Calculated properties

brookite (TiO2), +1.6% [001] uniaxial strain; PBEsol+U; calculated band gap 2.68 eV [experimental value: unstrained TiO2 (brookite, Pbca): band gap 3.0 eV]